DFT results

* SrBiAgSe<sub>3</sub> in Cmcm, No. 63: PBEsol isotropic shear modulus μ (Hill approximation) 16.99 GPa, Hill Young's modulus E<sub>H</sub> 45.67 GPa, ν (Hill average) 0.344, aggregate compressional wave velocity V<sub>P</sub> 3.198 km/s, transverse wave speed c<sub>T</sub> in a polycrystalline solid 1.559 km/s
* CdZn<sub>4</sub>O<sub>5</sub> in I4/mmm, No. 139: MACE-MPA-0 (machine-learned potential) formation energy per atom -1.33 eV atom⁻¹
* Zr<sub>3</sub>PdAl<sub>3</sub>Si<sub>2</sub> in P-62m, No. 189: LDA formation energy per atom -0.81 eV atom⁻¹
* BaCaBiTaO<sub>6</sub> in Cm, No. 8: r2SCAN+rVV10 atomic volume 14.7 A^3/atom
* BiSbSeTe<sub>2</sub> in P2/m, No. 10: r2SCAN+D3(BJ) atomic volume 32.0 A^3/atom
* Ba<sub>2</sub>Ga<sub>3</sub>Si in Amm2, No. 38: LDA near-Fermi-level density of states (DOS, window half-width ≈ 0.4 eV) 0.603 states/eV per atom
* SrZnNBr in R-3m, No. 166: r2SCAN+D3(BJ) (remark: doubtful: it includes the strain energy of another functional's geometry) formation energy per atom -0.91 eV atom⁻¹
* NiAlGa in Amm2, No. 38: PBEsol bulk modulus K 122 GPa
* PdSn<sub>2</sub> in Fm-3m, No. 225, [001] axis strained uniaxially by -3%: PET-OMAD-S (machine-learned potential) wavenumber of the lowest-lying optical phonon at the Brillouin zone centre (negative if imaginary) 124.2 cm^-1
* LaLuCu<sub>2</sub>O<sub>2</sub>Se<sub>2</sub> in P4mm, No. 99: r2SCAN+D4 wavenumber of the lowest-lying optical phonon at the Brillouin zone centre (negative if imaginary) 51.39 cm^-1, relative permittivity ε<sub>r</sub> (electronic contribution, averaged over directions) 7.319, polarization-averaged long-wavelength refractive index 2.705
* Al<sub>3</sub>As<sub>2</sub>Sb in I-4m2, No. 119: mTASK hole conductivity effective mass (directional harmonic mean) 0.288 mₑ
* Hf2Ti2SSe7 in P3m1, +2% biaxial strain in the (0001) plane: r2SCAN theoretical min. direct gap 0.306 eV
* Bi<sub>4</sub>Se<sub>4</sub>IBr<sub>2</sub>Cl in Cm, No. 8: rVV10 CBM effective mass 0.24 mₑ
* Na<sub>3</sub>Sr<sub>2</sub>CaAsSb<sub>2</sub> in Amm2, No. 38: r2SCAN formation energy per atom -1.02 eV atom⁻¹
* InAl<sub>2</sub>P<sub>2</sub>Sb in Cm, No. 8: PBEsol atomic volume 24.6 A^3/atom
* Ag<sub>2</sub>ZnSiSSe<sub>3</sub> in Cm, No. 8, -0.8% (100) biaxial strain: PET-OMAD-S (machine-learned potential) strain energy per atom 0.889 meV per atom, direction-averaged in-plane stress σ<sub>ip</sub> (positive for tension) -0.815 GPa
* CaFeOSe in P2<sub>1</sub>, No. 4: HSE06 formation energy per atom -1.93 eV atom⁻¹
* ScInW<sub>2</sub>N<sub>6</sub> in Pm, No. 6, -1% (100) biaxial strain: PBEsol (remark: without LO-TO splitting) highest phonon wavenumber at q = 0 (without LO–TO splitting) 962 cm^-1
* NaGdSe<sub>2</sub> in R-3m, No. 166, -0.8% (0001) biaxial strain: r2SCAN largest single-site spin moment (m<sub>max</sub>) 7.020 μ_B, strain energy per atom 1.042 meV per atom, direction-averaged in-plane stress σ<sub>ip</sub> (positive for tension) -0.814 GPa
* AlSiAs in Cm: PBEsol (remark: doubtful) static ε<sub>r</sub> 12.5
* La2AsSe in Pmmn: PBEsol formation energy per atom -1.83 eV atom⁻¹
* Ag2Ga2SeSTe2 in C2: LDA atomic volume 25.0 A^3/atom
* Sr<sub>2</sub>LaFeO<sub>6</sub> in Fm-3m, No. 225: HSE06 (remark: not the ground state) magnetic moment 0.30 μB per atom
* BaCaLa<sub>2</sub>Ir in P4/mmm, No. 123: PBEsol c<sub>33</sub> 59.65 GPa, c<sub>44</sub> 12.64 GPa, direction-averaged Drude plasma frequency 2.792 eV, unscreened plasma energy in the basal plane 2.712 eV, ω<sub>p</sub> ∥ c 2.946 eV, (ρλ)_avg over directions 23.44 10⁻¹⁶ Ω m²